Computed values

| crystal | symmetry | system | theory | remark | result |
|---|---|---|---|---|---|
| C14 Fe2W | - | (11-22) face | DFT (r2SCAN) | - | work function 4.42 eV |
| Al5Co2Ta | No. 139 | - | the RPA on formation and cohesion (on r²SCAN's orbitals) | from ferromagnetic hcp Co | formation energy by the RPA -0.421 eV per atom |
| InSbS4 | No. 82 | - | AFQMC on cohesion (with the RPA's size correction) | - | cohesive energy by AFQMC 3.23 eV per atom; share of the cohesive energy that comes from correlation 51.9 % |
| HgLu2Te4 | No. 227 | - | r²SCAN0 | - | volume 34.2 Å³ per atom |
| anti-Ruddlesden-Popper Ba4Sb2O | - | (101) face | DFT (r2SCAN) | - | surface energy 0.51 J/m² |
| TlGeS2 | No. 62 | (001) face | r²SCAN+rVV10 | - | surface energy 0.20 J/m² |
| Nb3MnS6 | No. 182 | - | r²SCAN+rVV10 | - | volume 18.1 Å³ per atom |
| AlCd2AgTe4 | No. 121 | - | AFQMC on cohesion (against r²SCAN+rVV10) | - | correction by AFQMC to the cohesive energy -0.14 eV per atom |
| tetragonal VPbO3 | - | - | r²SCAN+U | - | bulk modulus 65 GPa |
| MnPdSb6 | C2/m | - | DFT (r2SCAN) | - | net moment 0.00 μB per atom |
| Pt5Mn3 | No. 65 | - | DFT (r2SCAN) | - | shear modulus 90 GPa; Young's modulus 235 GPa |
| AgAl3As2Se2 | P-4m2 | - | DD-r²SCANH with spin-orbit coupling | - | calculated band gap 2.37 eV |
| SrGeSe2 | No. 26 | - | hybrid DFT (HSE06) | - | calculated least direct gap 1.21 eV |
| Mg2BN2Br | C2/c | - | DFT (r2SCAN) | - | net moment 0.00 μB per atom |
| CaAs2O6 | No. 162 | - | diffusion Monte Carlo on cohesion (with LDA's fixed nodes, against r²SCAN) | - | correction by diffusion Monte Carlo to the cohesive energy 0.04 eV per atom |
| CrNa2F4 | No. 14 | - | r²SCAN+DMFT at 600 K, paramagnetic | - | largest instantaneous local moment along one axis by DMFT 3.94 μB; paramagnet's largest lasting local moment along one axis by DMFT 3.92 μB; gap of the paramagnet by DMFT 3.88 eV |